| crystal | space group | theory | calculated band gap [eV] |
|---|---|---|---|
| ZrGe2SiO8 | Cmm2 | HSE06 | 4.12 |